DFT results

BaMoO₄(101) surface in No. 141, O-terminated, with Mo, O and 2 O beneath, from the bulk band edges
functional: DFT-HSE06
VBM depth below vacuum: 9.77 eV

BaMn(PO₄)F₂(12-1) surface in No. 14, O-terminated, with O, BaOF, O (out of OF) and P beneath, from the bulk band edges
functional: r²SCAN+U
VBM depth below vacuum: 6.78 eV

Sr₃LaRhO₆(01-12) surface in No. 167, terminated by half a layer of SrLa, with O beneath, from the bulk band edges
functional: DFT-HSE06
remark: The ionisation energy lies outside the usual range, so it may be wrong
VBM depth below vacuum: 2.27 eV

ordered Ga₀.₂₅Al₀.₇₅N(210) surface in No. 215, terminated by Ga (out of GaAl), with half a layer of N, half a layer of Al and 2 N beneath, from the bulk band edges
functional: DFT-HSE06
VBM depth below vacuum: 5.74 eV

BaLaCuO₃(130) surface in No. 63, O-terminated, with CuO₂ beneath, from the bulk band edges
functional: DFT-HSE06
VBM depth below vacuum: 4.67 eV

InVF₄(100) surface in No. 15, terminated by half a layer of In, with F beneath, from the bulk band edges
functional: r²SCAN+U
VBM depth below vacuum: 4.86 eV

Si(CN₂)₂(100) surface in No. 224, terminated by half a layer of Si, with 2 N beneath, from the bulk band edges
functional: DFT-HSE06
VBM depth below vacuum: 8.29 eV

SrV(BO₃)₂(100) surface in No. 2, terminated by half a layer of O, with B, O, half a layer of O and SrV beneath, from the bulk band edges
functional: r²SCAN+U
VBM depth below vacuum: 6.07 eV

Au₃F₈(010) surface in No. 14, F-terminated, with Au beneath, from the bulk band edges
functional: DFT-HSE06
VBM depth below vacuum: 9.48 eV

Gd₆IrO₁₂(11-20) surface in No. 148, Gd-terminated, with O beneath, from the bulk band edges
functional: DFT-r2SCAN
VBM depth below vacuum: 3.97 eV

La3SbSe6 in Cmc21, (111) surface, ending in Sb over 2 Se, from the bulk band edges
functional: r²SCAN+rVV10
VBM depth below vacuum: 5.21 eV

Mg(ClO₄)₂(001) surface in No. 14, terminated by half a layer of O, with half a layer of O, half a layer of Cl, half a layer of O, half a layer of O and Mg beneath, from the bulk band edges
functional: DFT-HSE06
VBM depth below vacuum: 10.17 eV

Ba₂SrIrO₆(11-1) surface in No. 12, O-terminated, with SrIrO₂ beneath, from the bulk band edges
functional: DFT-r2SCAN
VBM depth below vacuum: 4.20 eV

ordered ZnTe₀.₂₅Se₀.₇₅(10-116) surface in No. 160, Zn₄TeSe₃-terminated, with Zn₄TeSe₃ beneath, from the bulk band edges
functional: r²SCAN+rVV10
VBM depth below vacuum: 5.19 eV

AgHg₂BS₄(110) surface in No. 31, BS-terminated, with S beneath, from the bulk band edges
functional: DFT-r2SCAN
VBM depth below vacuum: 5.97 eV

double perovskite Sr₂NiUO₆(010) surface, terminated by half a layer of O, with half a layer of O and Sr beneath, from the bulk band edges
functional: r²SCAN+U
VBM depth below vacuum: 5.99 eV

Mg2Te3O8 in C2/c, (001) surface, ending in O over Te, from the bulk band edges
functional: DFT-r2SCAN
VBM depth below vacuum: 6.25 eV

normal spinel Mg₂TiO₄(110) surface in No. 227, terminated by half a layer of MgO₂, with MgTiO₂ beneath, from the bulk band edges
functional: DFT-r2SCAN
VBM depth below vacuum: 7.32 eV

Sr₇Hf(BO₃)₆(10-11) surface in No. 148, O-terminated, with B beneath, from the bulk band edges
functional: DFT-r2SCAN
VBM depth below vacuum: 6.48 eV

SrBr₂·H₂O(101) surface in No. 62, H-terminated, with Br, O and H beneath, from the bulk band edges
functional: DFT-r2SCAN
VBM depth below vacuum: 6.12 eV

MnGe(BO3)2 in R-3, (10-14) surface, ending in O over O and B, from the bulk band edges
functional: r²SCAN+U
VBM depth below vacuum: 7.12 eV

Ga₄GeSb₂Te(110) surface in No. 121, terminated by half a layer of Sb, with Ga beneath, from the bulk band edges
functional: DFT-HSE06
VBM depth below vacuum: 5.23 eV

C₁₄H₁₂CdN₈S₂(011) surface in No. 2, terminated by H (out of HN), with H (out of CH), H, C (out of CS) and H beneath, from the bulk band edges
functional: r²SCAN+rVV10
VBM depth below vacuum: 5.75 eV

Sr₄PtO₆(10-11) surface in No. 167, Sr-terminated, with O beneath, from the bulk band edges
functional: DFT-r2SCAN
VBM depth below vacuum: 3.91 eV

Na2LiAlF6 in P21/c, (010) surface, ending in F over F, from the bulk band edges
functional: DFT-r2SCAN
VBM depth below vacuum: 9.76 eV

BaAgSeF(101) surface in No. 129, Ba-terminated, with AgF beneath, from the bulk band edges
functional: DFT-r2SCAN
VBM depth below vacuum: 3.07 eV

Ba6SnNb4O18 in R-3m, (10-17) surface, ending in BaO over O, BaO, BaO and Ba, from the bulk band edges
functional: DFT-r2SCAN
VBM depth below vacuum: 4.59 eV

BaHf₂O₅(001) surface in No. 12, terminated by half a layer of Ba, with O beneath, from the bulk band edges
functional: DFT-r2SCAN
VBM depth below vacuum: 4.24 eV

α-Sr₃(PO₄)₂(01-15) surface, O-terminated, with 2 O beneath, from the bulk band edges
functional: DFT-HSE06
VBM depth below vacuum: 7.87 eV

Ba₄TiRu₃O₁₂(10-11) surface in No. 166, Ba-terminated, with O beneath, from the bulk band edges
functional: DFT-HSE06
VBM depth below vacuum: 3.86 eV

Cs₂Cu₃SnF₁₂(0001) surface in No. 166, terminated by 3 F, with 3 Cu beneath, from the bulk band edges
functional: DFT-HSE06
VBM depth below vacuum: 8.18 eV

RbPbIO₆(10-12) surface in No. 182, O-terminated, with O and 2 O beneath, from the bulk band edges
functional: DFT-r2SCAN
VBM depth below vacuum: 7.62 eV